{"compound": "AsIn4P3", "space_group": "Amm2", "method": "AMSET without the carriers' screening of phonons (r²SCAN's bands fitted to HSE06's, with spin-orbit coupling)", "AMSET-predicted Seebeck coefficient α at 900 K for 10¹⁹ cm⁻³ electron doping [μV K⁻¹]": -138, "electron POP scattering rate at 900 K (undoped crystal) [per ps]": 33.7, "polar optical phonon (POP) fraction of intrinsic electron scattering at 900 K [%]": 93, "electrical conductivity at an electron concentration of 10¹⁹ cm⁻³ and 900 K (AMSET) [S/cm]": 497}